DFT results

formula; space group; case; expt.; theory; result
In; I4/mmm; -; density 7.3 g/cm³ (distorted fcc); DFT (PBEsol); "density 7.544 g/cm³; mean distance to the nearest neighbour 3.265 Å"
InS; #12; -; InS (Pnnm): density 5.18 g/cm³; PBE+D3(BJ); "density 5.333 g/cm³; mean distance to the nearest neighbour 2.549 Å; lattice constant a 11.65 Å; lattice constant b 3.962 Å; lattice constant c 4.244 Å; β of the conventional cell 111.0 °"
InB3N4; #25; -; -; rev-vdW-DF2; "density 3.700 g/cm³; mean distance to the nearest neighbour 1.527 Å; lattice constant a 2.690 Å; lattice constant b 6.612 Å; lattice constant c 5.129 Å; mean distance from the In site to its 3 nearest neighbours 1.889 Å"
PbMg4Si; #160; -; -; DFT (PBEsol); "density 3.957 g/cm³; mean distance to the nearest neighbour 2.816 Å; lattice constant a 4.648 Å; lattice constant c 22.38 Å; mean distance from the Mg site to its first shell of neighbours 3.041 Å"
tetragonal SnSrO3; -; at p = 7.5 GPa; SnSrO3 (perovskite, Pnma) at ambient pressure: density 6.434 g/cm³ (from unit-cell volume); DFT (PBE); "density 6.444 g/cm³; mean distance to the nearest neighbour 2.154 Å; shortest distance from Sn to another atom 2.049 Å"
Ti4SiPd; #187; -; -; DFT (PBE); "density 5.673 g/cm³; mean distance to the nearest neighbour 2.554 Å; lattice constant a 4.479 Å; lattice constant c 5.493 Å; mean distance from the Ti site to its first shell of neighbours 2.859 Å"
Al2GaN3; #8; Cm chemical order, 50% hetero-pairs; -; DFT (PBEsol); "density 4.261 g/cm³; mean distance to the nearest neighbour 1.899 Å; lattice constant a 11.48 Å; lattice constant b 3.136 Å; lattice constant c 7.419 Å; β of the conventional cell 104.8 °"
Co8Ta3Ti; #115; -; -; DFT (PBEsol); "density 12.18 g/cm³; mean distance to the nearest neighbour 2.464 Å; lattice constant a 4.678 Å; lattice constant c 6.617 Å; mean distance from the Ta site to its 16 nearest neighbours 2.775 Å"
CsCl-type AlSc; -; ε_biax = -1.2% in the (001) plane; -; DFT (PBEsol); "density 3.218 g/cm³; mean distance to the nearest neighbour 2.889 Å; shortest distance from Al to its first shell of neighbours 2.889 Å; longest distance from Al to its first shell of neighbours 2.889 Å; strain normal to the (001) plane 1.897 %"
NbHfSrPbO6; #216; -; -; DFT (PBEsol); "density 8.150 g/cm³; mean distance to the nearest neighbour 2.183 Å; lattice constant a 8.142 Å; mean distance from the Nb site to its 6 nearest neighbours 2.000 Å"
perovskite CoKF3; -; -; density 3.82 g/cm³ (perovskite), a = 4.069 Å (cubic perovskite, single crystal, 293 K, X-ray diffraction); DFT (PBEsol); "density 3.920 g/cm³; mean distance to the nearest neighbour 2.184 Å; lattice constant a 4.035 Å; mean distance from the Co site to its 6 nearest neighbours 2.017 Å"
AuNaSe; #194; -; -; DFT (PBEsol); "density 7.318 g/cm³; mean distance to the nearest neighbour 2.772 Å; lattice constant a 4.387 Å; lattice constant c 8.138 Å; mean distance from the Na site to its 12 nearest neighbours 3.249 Å"
Ni3Zn3FeGe; #99; -; -; DFT (PBEsol); "density 8.621 g/cm³; mean distance to the nearest neighbour 2.479 Å; lattice constant a 3.572 Å; lattice constant c 7.559 Å; mean distance from the Zn site to its 12 nearest neighbours 2.618 Å"
WHf4C5; R-3m; -; -; DFT (PBEsol); "density 13.55 g/cm³; mean distance to the nearest neighbour 2.260 Å; lattice constant a 3.213 Å; lattice constant c 39.40 Å; mean distance from the Hf site to its 6 nearest neighbours 2.290 Å"
ordered SnS0.5Se0.5; #166; -; -; DFT (PBE); "density 5.497 g/cm³; mean distance to the nearest neighbour 2.955 Å; lattice constant a 4.208 Å; lattice constant c 20.60 Å; mean distance from the Sn site to its 6 nearest neighbours 2.975 Å"
ZnCdCu2O4; #123; -; -; DFT (PBE); "density 6.989 g/cm³; mean distance to the nearest neighbour 2.218 Å; lattice constant a 4.445 Å; lattice constant c 4.436 Å; mean distance from the Cu site to its 6 nearest neighbours 2.221 Å"